Computed values

Zr3PdNiCuAl3 (space group P-6)
functional: r2SCAN
cell parameter a: 6.654 Å
lattice parameter c: 3.912 Å
D_calc: 6.456 g/cc
avg. NN distance rNN: 2.600 Å
mean nearest-neighbour (NN) distance of zirconium for a coordination number of 11: 2.938 Å

Hg3Se2Te (space group No. 9)
functional: r2SCAN
cell parameter a: 7.716 Å
length of lattice vector b: 13.43 Å
lattice parameter c: 7.711 Å

intermetallic Sr2PdAg3Ga4 (space group No. 115)
functional: r2SCAN
remark: doubtful: the k-mesh, or the interpolation on it, may be too coarse
cell parameter a: 4.426 Å
lattice parameter c: 10.90 Å

palladium indium germanide (Pd7InGe2) (space group No. 69)
functional: r2SCAN
cell parameter a: 5.710 Å
length of lattice vector b: 5.711 Å
lattice parameter c: 19.85 Å

Mo3VSe3Te5 (space group No. 156)
functional: rVV10
cell parameter a: 3.516 Å
lattice parameter c: 27.45 Å

GdInO3 (space group P63cm), Y substituting for Gd (site 2 of 2), 1 in 6
functional: PBEsol
cell parameter a: 6.323 Å
lattice parameter c: 12.28 Å
average nearest-neighbor distance at the 7-coordinate dopant site: 2.344 Å
relative change in volume per atom: -0.433 %

trigonal Se (space group P3121)
functional: r2SCAN+D3(BJ)
cell parameter a: 4.326 Å
lattice parameter c: 5.021 Å
expt.: a = 4.366, c = 4.954 Å (gray hexagonal)

intermetallic CaPtIn5 (space group No. 123)
functional: r2SCAN
cell parameter a: 4.703 Å
lattice parameter c: 7.516 Å

intermetallic Ti2Ta (space group No. 191)
functional: r2SCAN
cell parameter a: 4.655 Å
lattice parameter c: 2.781 Å
D_calc: 8.803 g/cc
avg. NN distance rNN: 2.719 Å
minimum interatomic distance: 2.688 Å

intermetallic Au12CuIn3 (space group No. 123), lead atom occupying an indium lattice site (site 1 of 2), 1 of 6 replaced
functional: r2SCAN
cell parameter a: 4.193 Å
lattice parameter c: 16.45 Å
average nearest-neighbor distance at the 12-coordinate dopant site: 3.034 Å
relative change in volume per atom: 1.375 %

intermetallic ScAu3 (space group No. 59)
functional: r2SCAN
cell parameter a: 4.861 Å
length of lattice vector b: 5.905 Å
lattice parameter c: 5.016 Å
D_calc: 14.67 g/cc
avg. NN distance rNN: 2.882 Å
minimum interatomic distance: 2.881 Å

indium gallium phosphide (In2GaP3) (space group No. 31), zinc atom occupying a gallium lattice site, 1 of 4 replaced
functional: r2SCAN
cell parameter a: 4.053 Å
length of lattice vector b: 12.17 Å
lattice parameter c: 5.777 Å
average nearest-neighbor distance at the 4-coordinate dopant site: 2.392 Å
relative change in volume per atom: -0.315 %

La3CuSiSe7 (space group P63), As substituting for Se (site 2 of 3), 1 in 14
functional: r2SCAN
cell parameter a: 10.79 Å
lattice parameter c: 6.120 Å
average nearest-neighbor distance at the doped site: 2.345 Å
relative change in volume per atom: -0.025 %

MnFe3Co, (010) film, about 8 Å thick (on the ordered crystal's own axes)
functional: PBEsol
cell parameter a: 2.406 Å
length of lattice vector b: 11.51 Å
avg. NN distance rNN: 2.378 Å
thickness d from the bottommost to the topmost atom: 5.966 Å

RuAgSn4 (space group Fmmm)
functional: r2SCAN
cell parameter a: 9.462 Å
length of lattice vector b: 9.462 Å
lattice parameter c: 11.47 Å

intermetallic NiAl7 (space group No. 225)
functional: r2SCAN
cell parameter a: 7.802 Å